Calculated properties

Q: What does ωB97M-V//ωB97X-D3(BJ) give for gaseous PH2(SiMe3) (name: (trimethylsilyl)phosphine)?
A: The P 3p component of the MO emptied upon vertical ionization is 71 %, the C 2p component of the MO emptied upon vertical ionization is 9 %, the Si 3p component of the MO emptied upon vertical ionization is 8 %, the P 3s component of the MO emptied upon vertical ionization is 7 % and the r$_{rms}$ (ionized orbital, vertical ionization) is 1.8 Å.

Task: estimate the ωB97M-V//ωB97X-D3(BJ) result for gaseous PO (name: phosphorus monoxide).
Answer: P 3p component of the MO emptied upon vertical ionization 74 %, O 2p component of the MO emptied upon vertical ionization 23 % and r$_{rms}$ (ionized orbital, vertical ionization) 1.5 Å

Q: What does ωB97M-V//ωB97X-D3(BJ) give for gaseous P(NH2)2 (name: diamidophosphorus)?
A: The P 3p component of the MO emptied upon vertical ionization is 72 %, the N 2p component of the MO emptied upon vertical ionization is 21 % and the r$_{rms}$ (ionized orbital, vertical ionization) is 1.6 Å.

Q: What does ωB97M-V//ωB97X-D3(BJ) give for gaseous PEt2 (name: diethylphosphorus)?
A: The P 3p component of the MO emptied upon vertical ionization is 89 %, the H 1s component of the MO emptied upon vertical ionization is 10 % and the r$_{rms}$ (ionized orbital, vertical ionization) is 1.6 Å.

Q: What does ωB97M-V//ωB97X-D3(BJ) give for gaseous PFCl (name: chlorofluorophosphorus)?
A: The P 3p component of the MO emptied upon vertical ionization is 76 %, the Cl 3p component of the MO emptied upon vertical ionization is 14 %, the F 2p component of the MO emptied upon vertical ionization is 8 % and the r$_{rms}$ (ionized orbital, vertical ionization) is 1.6 Å.

Q: What does ωB97M-V//ωB97X-D3(BJ) give for gaseous PMe3 (name: trimethylphosphine)?
A: The P 3p component of the MO emptied upon vertical ionization is 65 %, the P 3s component of the MO emptied upon vertical ionization is 14 %, the H 1s component of the MO emptied upon vertical ionization is 11 %, the C 2p component of the MO emptied upon vertical ionization is 9 % and the r$_{rms}$ (ionized orbital, vertical ionization) is 1.6 Å.